| formula | case | theory | remark | result |
|---|---|---|---|---|
| hydroxylated hexagonal La2O3(0001), with 10.0 OH per nm² | surface O atom (bonded to H and 2 La, and to Al of the adsorbate; 0.2 Å above the adsorbate-free surface's top heavy atom) beside the adsorbed product of the step O-AlMeCl* + H2O → O-AlCl(OH)* + CH4 (earlier: AlMe2Cl monomer binds at O-H and loses Me as CH4), coverage 0.83 per nm² | r2SCAN+rVV10 | one of several forms of this termination; the surface is metastable, as it has a lower form; the product may have lower forms | bond length O-H 0.96 Å; shortest bond length O-La 2.61 Å; longest bond length O-La 2.75 Å; bond length O-Al (to the adsorbate) 1.80 Å |
| amorphous Ta2O5 bearing 4.7 OH groups per square nanometer | surface O atom (bonded to H and Ta, and to Zr of the adsorbate; donating an H bond to O; 1.2 Å below the adsorbate-free surface's top heavy atom) beside the adsorbed product of the step O-H* + Zr(NEtMe)4 → O-Zr(NEtMe)3* + HNEtMe, coverage = 0.79/nm2 | r2SCAN+rVV10 | one small patch, and a learned potential made the glass; the surface is metastable, as it has a lower form; the product may have lower forms | bond length O-H 0.99 Å; bond length O-Ta 2.06 Å; bond length O-Zr (to the adsorbate) 2.11 Å; hydrogen-bond length from H to its acceptor (donated to O) 1.86 Å |
| bare W(110) surface | O atom (bonded to H and S) of intact adsorbed MeSO3H, coverage = 0.88/nm2 | r2SCAN+rVV10 | at best metastable, as a reacted form is lower | bond length O-H 1.03 Å; bond length O-S 1.55 Å; height above the adsorbate-free surface's top heavy atom 3.2 Å |
| ZnO(0001) (wurtzite, hydroxylated, 5.6 bridging OH/nm²) | O atom (in OH; bonded to H, and to 3 Zn of the surface) of reacted HCOOH (split into OH (on Zn) and CHO (on O and Zn)), coverage = 0.92/nm2 | r2SCAN+rVV10 | the slab has an unscreened polarization field; other products may be lower | bond length O-H 0.96 Å; shortest bond length O-Zn (to the surface) 2.11 Å; longest bond length O-Zn (to the surface) 2.16 Å; height above the adsorbate-free surface's top heavy atom 0.0 Å |
| hydroxylated monoclinic HfO2(001), with 7.6 bridging OH per nm² | surface O atom (bonded to H and Hf, and to Zr of the adsorbate; 0.4 Å above the adsorbate-free surface's top heavy atom) beside reacted Zr(NMe2)4 (turned into C8H26N4Zr (with H2 from the slab, on O)), coverage 0.95 per nm² | r2SCAN+rVV10 | other products may be lower | bond length O-H 0.97 Å; bond length O-Hf 2.11 Å; bond length O-Zr (to the adsorbate) 2.26 Å |
| bixbyite-phase In2O3(111) after hydroxylation, with 3.4 OH/nm² in bridging positions | surface O atom (bonded to H and In, and to In of the adsorbate; accepting an H bond from O, donating an H bond to O; 0.9 Å above the adsorbate-free surface's top heavy atom) beside the adsorbed product of the step O-InMe2* + O3 → O-InMe(CH2-OOOH)* (earlier: InMe3 binds at O-H and loses Me as CH4), coverage = 0.56/nm2 | r2SCAN+rVV10 | the product may have lower forms | bond length O-H 0.97 Å; bond length O-In 2.28 Å; bond length O-In (to the adsorbate) 2.16 Å; hydrogen-bond length from H to its acceptor (donated to O) 1.96 Å; hydrogen-bond length from H to its acceptor (accepted from O) 1.51 Å |